DFT results

Calculations on the gas-phase ion-pair formation e⁻ + n-C3F7I → CF3CFCF2I⁺ (rearranged) + F⁻ + e⁻ (parent molecule: heptafluoro-1-iodopropane) with r2SCAN-D4//ωB97X-D3(BJ) (remark: not checked against measurements) yield a thermochemical threshold energy at 0 K of 9.78 eV. With B2GP-PLYP-D3(BJ)//ωB97X-D3(BJ), we obtain for Ru(CO)₂(NH₃)⁻ formation from gaseous Ru(CO)₃(NH₃) by electron-induced dipolar dissociation with loss of CO⁺ (remark: not checked against measurements) a thermochemical threshold energy at 0 K of 15.11 eV. With B2GP-PLYP-D3(BJ)//ωB97X-D3(BJ), we obtain for the gas-phase dissociative ionization e⁻ + Rh(thd) → Rh⁺ + thd + 2 e⁻ (thd: 2,2,6,6-tetramethyl-3,5-heptanedionato) (remark: not checked against measurements; a ground state's spin is unsure; an atom's spin-orbit lowering may be too small) a thermochemical threshold energy at 0 K of 10.81 eV. With PBE0-D3(BJ)//ωB97X-D3(BJ), we obtain for the AlBr₂(C₂H₄) + Br⁺ + 2e⁻ channel in the electron ionization of gas-phase AlBr₃(C₂H₄) (remark: not checked against measurements) a thermochemical threshold energy at 0 K of 15.29 eV. With ωB97M-V//ωB97X-D3(BJ), we obtain for the gas-phase dissociative ionization e⁻ + ZrCl3(OPh) → ZrCl3 + OPh⁺ + 2 e⁻ (remark: not checked against measurements) a thermochemical threshold energy at 0 K of 12.74 eV. Calculations on the gas-phase dissociative ionization e⁻ + Zr(SiMe3)Cl3 → ZrCl3⁺ + SiMe3 + 2 e⁻ with r2SCAN-D4//ωB97X-D3(BJ) (remark: not checked against measurements) yield a thermochemical threshold energy at 0 K of 10.03 eV. Calculations on the C₂HF₃ + F⁺ + 2e⁻ channel in the electron ionization of gas-phase CF₃CHF (parent molecule: 1,2,2,2-tetrafluoroethyl radical) with ωB97M-V//ωB97X-D3(BJ) (remark: not checked against measurements) yield a thermochemical threshold energy at 0 K of 20.32 eV. Calculations on the gas-phase dissociative electron attachment e⁻ + B(iPr)Cl2 → B(iPr)Cl⁻ + Cl with r2SCAN-D4//ωB97X-D3(BJ) (remark: not checked against measurements) yield a thermochemical threshold energy at 0 K of 4.62 eV. Calculations on the TeF₃ + O⁻ channel of DEA to gaseous TeOF₃ with B2GP-PLYP-D3(BJ)//ωB97X-D3(BJ) (remark: not checked against measurements) yield a thermochemical threshold energy at 0 K of 1.45 eV. With r2SCAN-D4//ωB97X-D3(BJ), we obtain for the gas-phase dissociative electron attachment e⁻ + TiCl3(NEtMe) → TiCl2(NEtMe)⁻ + Cl (remark: not checked against measurements) a thermochemical threshold energy at 0 K of 3.33 eV. With CCSD(T)//ωB97X-D3(BJ), we obtain for the gas-phase ion-pair process e⁻ + Hf(SH)₃ → Hf(SH)₂⁺ + SH⁻ + e⁻ (remark: not checked against measurements) a thermochemical threshold energy at 0 K of 8.80 eV. With CCSD(T)//ωB97X-D3(BJ), we obtain for the gas-phase dissociative electron attachment e⁻ + ZnEt(NHMe) → ZnEt⁻ + NHMe (remark: not checked against measurements) a thermochemical threshold energy at 0 K of 2.53 eV. Calculations on loss of neutral OH on electron ionization of gas-phase Zr(OH) to leave Zr⁺ and 2 free electrons with CCSD(T)//ωB97X-D3(BJ) (remark: not checked against measurements; an atom's spin-orbit lowering may be too small) yield a thermochemical threshold energy at 0 K of 11.92 eV. With ωB97M-V//ωB97X-D3(BJ), we obtain for the gas-phase dissociative electron attachment e⁻ + SnCl3(NEt2) → SnCl2(NEt2) + Cl⁻ (remark: not checked against measurements) a thermochemical threshold energy at 0 K of -0.25 eV. With B2GP-PLYP-D3(BJ)//ωB97X-D3(BJ), we obtain for the gas-phase dissociative ionization e⁻ + GaCl(OMe) → GaCl⁺ + OCH3 + 2 e⁻ (remark: not checked against measurements) a thermochemical threshold energy at 0 K of 11.37 eV. Calculations on the SiFClBr + Cl⁻ channel of DEA to gaseous SiFCl₂Br with B2GP-PLYP-D3(BJ)//ωB97X-D3(BJ) (remark: not checked against measurements) yield a thermochemical threshold energy at 0 K of 1.15 eV. With PBE0-D3(BJ)//ωB97X-D3(BJ), we obtain for dissociative electron attachment to gas-phase Si₂H₅(NiPr₂) producing NiPr₂⁻ and Si₂H₅ (parent molecule: (diisopropylamino)disilane) (remark: not checked against measurements) a thermochemical threshold energy at 0 K of 2.81 eV. Calculations on the gas-phase ion-pair formation e⁻ + AlMe3(OMe2) → AlMe3⁻ + Me2O⁺ + e⁻ with PBE0-D3(BJ)//ωB97X-D3(BJ) (remark: not checked against measurements) yield a thermochemical threshold energy at 0 K of 10.37 eV. With r2SCAN-D4//ωB97X-D3(BJ), we obtain for the gas-phase ion-pair formation e⁻ + Mg(OMe) → Mg⁺ + OCH3⁻ + e⁻ (remark: not checked against measurements) a thermochemical threshold energy at 0 K of 8.56 eV. With CCSD(T)//ωB97X-D3(BJ), we obtain for the gas-phase DEA reaction e⁻ + AlCl → Al + Cl⁻ (remark: not checked against measurements) a thermochemical threshold energy at 0 K of 1.65 eV. With ωB97M-V//ωB97X-D3(BJ), we obtain for the gas-phase dissociative electron attachment e⁻ + SiHMe3 → SiMe3 + H⁻ (remark: not checked against measurements) a thermochemical threshold energy at 0 K of 3.29 eV. Calculations on the gas-phase dissociative ionization e⁻ + SnMe3(OPh) → SnMe3 + OPh⁺ + 2 e⁻ with r2SCAN-D4//ωB97X-D3(BJ) (remark: not checked against measurements) yield a thermochemical threshold energy at 0 K of 11.52 eV. With r2SCAN-D4//ωB97X-D3(BJ), we obtain for the gas-phase dissociative ionization e⁻ + HNSi → NH⁺ + Si + 2 e⁻ (parent molecule: iminosilylene) (remark: not checked against measurements; a ground state's spin is unsure) a thermochemical threshold energy at 0 K of 19.94 eV. With r2SCAN-D4//ωB97X-D3(BJ), we obtain for electron-impact ion-pair formation from gas-phase CF₃OCF₃ giving CF₃OCF₂⁺ and F⁻ (parent molecule: bis(trifluoromethyl) ether) (remark: not checked against measurements) a thermochemical threshold energy at 0 K of 10.09 eV. With ωB97M-V//ωB97X-D3(BJ), we obtain for the gas-phase dissociative electron attachment e⁻ + Nb(NtBu)Br2 → NbBr2 + NtBu⁻ (remark: not checked against measurements) a thermochemical threshold energy at 0 K of 5.02 eV. With B2GP-PLYP-D3(BJ)//ωB97X-D3(BJ), we obtain for the gas-phase dissociative ionization e⁻ + RuCpMe(CO) → RuCpMe + CO⁺ + 2 e⁻ (remark: not checked against measurements) a thermochemical threshold energy at 0 K of 16.14 eV. With r2SCAN-D4//ωB97X-D3(BJ), we obtain for electron-impact ion-pair formation from gas-phase IrO₂Cl giving IrO₂⁺ and Cl⁻ (remark: not checked against measurements) a thermochemical threshold energy at 0 K of 10.60 eV. Calculations on dissociative electron attachment to gas-phase SnCl₂(NH₃) producing SnCl₂⁻ and NH₃ with PBE0-D3(BJ)//ωB97X-D3(BJ) (remark: not checked against measurements) yield a thermochemical threshold energy at 0 K of -0.69 eV. Calculations on GaH₂⁻ formation from gaseous GaH₂(OH₂) by electron-induced dipolar dissociation with loss of H₂O⁺ with PBE0-D3(BJ)//ωB97X-D3(BJ) (remark: not checked against measurements) yield a thermochemical threshold energy at 0 K of 11.66 eV. Calculations on electron-impact cracking of PdH₂ gas to PdH⁺ + H + 2e⁻ with CCSD(T)//ωB97X-D3(BJ) (remark: not checked against measurements; a species has a lower, rearranged form) yield a thermochemical threshold energy at 0 K of 9.59 eV. With PBE0-D3(BJ)//ωB97X-D3(BJ), we obtain for the gas-phase dissociative electron attachment e⁻ + MoEt → Mo + C2H5⁻ (remark: not checked against measurements) a thermochemical threshold energy at 0 K of 2.21 eV. Calculations on the gas-phase dissociative ionization e⁻ + ZnMe(NC4H8) → ZnMe⁺ + NC4H8 + 2 e⁻ (ligand: pyrrolidino) with PBE0-D3(BJ)//ωB97X-D3(BJ) (remark: not checked against measurements) yield a thermochemical threshold energy at 0 K of 10.06 eV.